Calculated properties

- TiPt2Si (space group Cmcm): r²SCAN elastic constant C44 63.9 GPa, elastic constant C55 91.0 GPa, elastic constant C66 61.3 GPa
- Au3Y2La2 (space group I2_13): r²SCAN avg. Bader vol. (La) 23.8 Å^3, avg. Bader vol. (Y) 17.2 Å^3, avg. Bader vol. (Au) 35.9 Å^3
- BaC8 (space group P6/mmm): r²SCAN (remark: metallic, and in good metals electrons carry most of the heat) Pugh's ratio B/G 1.61, longitudinal speed of sound 8.66 km/s, v_t 5.05 km/s, average sound velocity 5.60 km/s, Debye temperature 718 K, κ_min 1.9 W/mK
- WMoC2 (space group Pmm2): r²SCAN reflectance at 450 nm 51 %, reflectance at 550 nm 47 %, reflectance at 633 nm 45 %, reflectance at 650 nm 45 %
- Zr2Pr2O5Se2 (space group I4/mmm): r²SCAN effective mass of electrons 0.77 m₀
- TiMnZnS4 (space group Imma): r²SCAN ΔH_f -1.2 eV per atom
- C2HO2Cl3 (space group P2_1/c): r2SCAN+rVV10 conduction-band density-of-states effective mass 11 m₀, conduction-band effective DOS at room temperature 9.2e+20 cm⁻³, energy distance from the lowest conduction band to the next 0.00 eV, hole effective mass 10 m₀, hole DOS effective mass 13 m₀, effective density of states at the valence band edge at room temperature 1.2e+21 cm⁻³
- Ca3NiZn (space group C2/m): r²SCAN avg. Bader vol. (Ca) 17.6 Å^3, avg. Bader vol. (Ni) 37.7 Å^3, avg. Bader vol. (Zn) 42.0 Å^3